Calculated properties

Q: What does r2SCAN give for ScIr$_2$Ga (Fm$\bar{3}$m)?
A: The V/N is 15.0 Å3/atom.

Q: What does HSE06 give for SbSO (I4/mmm)?
A: The wavenumber of the lowest-lying optical phonon at the Brillouin zone centre (negative if imaginary) is -114.9 cm⁻¹.

Task: estimate the r2SCAN result for SrHgIn2Ge (I4mm) (-0.8% biaxial strain in the (110) plane).
Answer: calculated E$_{gap}$ 0.00 eV

Q: What does r2SCAN+D3(BJ) give for TaSnSe$_4$ (P2/m)?
A: The a is 6.087 Å, the unit cell dimension b is 3.664 Å, the lattice parameter c is 6.745 Å, the density ρ is 6.797 g cm⁻³, the average nearest-neighbor distance is 2.613 Å and the mean separation ⟨d⟩ between tin and its 6 closest neighbors is 2.743 Å.

Q: What does r2SCAN give for MoMn3Ge2C2 (P3m1)?
A: The E$_{form}$ is -0.07 eV atom⁻¹.

Q: What does r2SCAN give for Sc2HfInC (P4/mmm) (+1.5% uniaxial strain along [110], other dimensions held)?
A: The density of states within about 0.2 eV of the Fermi energy is 0.397 states/eV per atom, the strain energy is 2.929 meV/atom and the uniaxial stress (tension positive) is 3.309 GPa.

Task: estimate the LDA result for MgLu$_2$SiO$_6$ (I4/m).
Answer: calculated smallest valence-to-conduction band gap at the same k-point 3.897 eV

Task: estimate the BEEF-vdW result for LaRu$_2$Si$_2$B (P4/mmm).
Answer: density of states within about 0.2 eV of the Fermi energy 0.460 states/eV per atom

Q: What does HSE06 give for HfTiMo6 (Cmmm)?
A: The calculated E$_{gap}$ is 0.00 eV.

Q: What does LDA give for La3ZnCd2 (P4/mmm)?
A: The E$_{form}$ is -0.32 eV atom⁻¹.

Task: estimate the LDA (VWN) result for AlPSiS (P3m1) (on the lattice of AlAsSiS).
Answer: calculated E$_{gap}$ 0.98 eV

Task: estimate the r2SCAN result for MgCdZn2S4 (Cm).
Answer: calculated E$_{gap}$ 2.47 eV

Q: What does r2SCAN give for BeAl$_2$SiP$_4$ (I$\bar{4}$2m)?
A: The wavenumber of the lowest-lying optical phonon at the Brillouin zone centre (negative if imaginary) is 173.0 cm⁻¹, the relative permittivity ε$_r$ (electronic contribution, averaged over directions) is 7.984 and the directionally averaged long-wavelength refractive index is 2.825.

Q: What does HSE06+D3(BJ) give for ZrOHI (R$\bar{3}$m) (pressure: 2 GPa)?
A: The calculated smallest valence-to-conduction band gap at the same k-point is 3.190 eV.

Task: estimate the r2SCAN+D3(BJ)-ATM result for SrZnTeO$_5$ (C2/c).
Answer: V/N 13.4 Å3/atom

Task: estimate the PET-MAD-S 1.6 (machine-learned potential) result for tetragonal RbLi₂VO₄ (I4̄2m).
Answer: wavenumber of the lowest-lying optical phonon at the Brillouin zone centre (negative if imaginary) 96.64 cm⁻¹